Simulation summary

When a gain peak (mostly the O-H stretch of OH bonded to two Hf) in the infrared difference spectrum (after less before, reacting groups only, field normal to the surface, 20 cm-1 line width) of the step O-H* + MoO2Cl2 → O-MoO2Cl* + HCl on hydroxyl-covered monoclinic HfO$_2$(001) with 7.6 bridged OH groups per nm² (cell area 1.1 nm²) is calculated with r2SCAN+rVV10 (remark: not checked against measurements; the product may have lower forms), the per-cell gain in infrared absorption intensity, given as that of one equally tall line is 23 km/mol.